First-principles data

tetragonal BrS2Tl5 in I4/mcm | r²SCAN+rVV10 | centroid of the occupied Br 4p PDOS (E_VBM = 0): -3.23 eV
monoclinic GaNiSc in C2/m | r²SCAN | number of 4p electrons per gallium atom in filled states: 2.6 | gallium 4p band centre (filled states only, Fermi level at zero): -2.94 eV
tetragonal Ca2GeO6Ti in P4/mmm | r²SCAN shifted to the HSE06 gap | direct absorption onset at α = 1 μm⁻¹: 4.75 eV | calculated absorption threshold measured from the band-gap energy: 0.52 eV | direct absorption onset at α = 10 μm⁻¹: 5.21 eV | α_dir(589 nm): 0.00 per μm | limiting efficiency of a 0.5-micrometre-thick solar cell based on the direct absorption spectrum: 0.0 %
hexagonal BaInZn in P63/mmc | r²SCAN | unscreened plasma frequency: 2.52 eV | vF,rms: 5.61 ×10⁵ m/s | bulk resistivity × electron mean free path: 48.3 ×10⁻¹⁶ Ω m² | smallest intraband plasma frequency: 2.30 eV | ωp,max: 2.90 eV | ρ × λ (best axis): 37.6 ×10⁻¹⁶ Ω m²
orthorhombic B2CuY2 in Cmmm | r²SCAN | shortest B–B bond length: 1.70 angstrom | Y–B nearest-neighbor distance: 2.66 angstrom | Y–Cu nearest-neighbor distance: 3.02 angstrom
tetragonal CeNiP2Pd in P4/nmm | r²SCAN | net spin moment: 0.00 μB/atom
trigonal MoNaO6Te in P-31c | r²SCAN | ΔE_hull: 113 meV per atom | atomization energy per atom: 4.51 eV per atom | density: 4.66 g/cm³ | E_form (SOC): -1.616 eV per atom
orthorhombic CoIr2Mo in Ama2 | r²SCAN | average Bader volume per Mo atom: 12.1 Å³ | average Bader volume per Co atom: 10.6 Å³ | average Bader volume per Ir atom: 16.0 Å³
tetragonal NbSc4Zn5 in P4/mmm | r²SCAN | intensity reflection coefficient at 450 nm: 49 % | intensity reflection coefficient at 550 nm: 49 % | intensity reflection coefficient at 633 nm: 52 % | intensity reflection coefficient at 650 nm: 52 %
monoclinic Ge2S2Te in Cc | r²SCAN+rVV10 | centroid of the occupied Te 5p PDOS (E_VBM = 0): -2.06 eV | number of 3p electrons per sulfur atom in filled states: 4.4 | centroid of the occupied S 3p PDOS (E_VBM = 0): -2.89 eV
orthorhombic AlC3Y3 in Pmma | r²SCAN+rVV10 | ε2^inter(3 eV): 8.4 | ε2^inter(5 eV): 5.8
tetragonal AlGa8In2 in P4/mmm | r²SCAN (remark: metallic, and in good metals electrons carry most of the heat) | bulk-to-shear modulus ratio: 6.86 | longitudinal wave velocity: 3.05 km/s | shear wave velocity: 1.06 km/s | mean acoustic wave velocity: 1.21 km/s | TD: 132 K | amorphous limit of the lattice thermal conductivity: 0.39 W/m·K